First-principles data

HISS run on near-interface V_N–H defect in the Al2O3/GaN(0001) stack, 6.2 Å deep in GaN, interface 2, N-face (000-1) GaN/Al2O3 (remark: one site in one model; the passivant doesn't stay bonded at the defect; the same calculation in HSE06 missed its lab check) finished: trap energy ET − EV for the +2/0 transition, with respect to the GaN valence band = 2.65 eV
TASK run on F on N's site with added H near the interface of SiO2 on the polar faces of GaN, 3.2 Å into the GaN from interface 1, the Ga face, (0001), of GaN against SiO2 (remark: one site in one model; a metastable level in HSE06; an unsure charge correction; its depth differs with its charge; the same calculation in HSE06 missed its lab check) finished: trap energy ET − EV for the +3/+2 transition, with respect to the GaN valence band = 2.63 eV
HSE06 run on Si dangling bond back-bonded to three N atoms near the Si3N4/GaN(1-100) interface, in the amorphous Si3N4, 4.5 Å away from interface 1 (remark: one site in one model; a metastable level; this method missed its lab check) finished: trap energy ET − EV for the 0/-1 transition, with respect to the GaN valence band = 3.21 eV, energy from the 0/-1 defect transition level up to the GaN CBM = 0.00 eV, (0/-1) charge transition level above the a-Si3N4 VBM = 2.45 eV, EC − Et (0/-1, a-Si3N4) = 2.00 eV